Calculated properties

r2SCAN ΔSCF on r2SCAN+rVV10 geometries predicts that a C atom (bonded to 3 H and C; C-C 1.52 Å) of intact adsorbed SiH3(NiPr2) on clean surface of InGaZnO4 in the amorphous phase (coverage = 0.86/nm2) (remark: not checked against measurements; one small patch, and a learned potential made the glass; partly dissociated, with a bond stretched by over 18%; at best metastable, as a reacted form is lower; a bond of the surface opens) has a core-level C 1s binding-energy shift (relative to C bonded to 3 H and C in gaseous SiH3(NiPr2)) of 0.85 eV, an initial-state part of the C 1s shift (relative to C bonded to 3 H and C in gaseous SiH3(NiPr2)) of 1.96 eV and a final-state (screening) part of the C 1s shift (relative to C bonded to 3 H and C in gaseous SiH3(NiPr2)) of -1.11 eV.